First-principles data

* Rh3Te8 in R-3, substitutional Se on the Te site (Se_Te) (4-fold site), 1/24 substitution: PET-OMAD-S (machine-learned potential) energy of substitution 0.1 eV
* CdSiP2 in I-42d, substitutional Se on the Si site (Se_Si), 1/8 substitution: r2SCAN energy of substitution 3.2 eV
* CaMg3 in P63/mmc, substitutional Hf on the Ca site (Hf_Ca), 1/12 substitution: r2SCAN+SOC (remark: doubtful: it includes the strain energy of another functional's geometry) energy of substitution 1.1 eV
* Pt7Cu in Fm-3m, substitutional Li on the Cu site (Li_Cu), 1/4 substitution: MACE-MPA-0 (machine-learned potential) energy of substitution -1.4 eV
* La2Au4Ga3Sb in P-4m2, substitutional As on the Sb site (As_Sb), 1/4 substitution: r2SCAN+D3(BJ) energy of substitution 0.0 eV
* In7GaP6As2 in P3m1, Sn substituting for In (site 7 of 7), 1 in 21: MS0 (remark: doubtful: it includes the strain energy of another functional's geometry) energy of substitution 1.1 eV
* LaPdSn in Pnma, substitutional Ba on the La site (Ba_La), 1/8 substitution: PBEsol energy of substitution 0.9 eV
* α′-Ag3In in Pm-3m, substitutional Al on the Ag site (Al_Ag), 1/24 substitution: HSE06 (remark: doubtful) energy of substitution 0.1 eV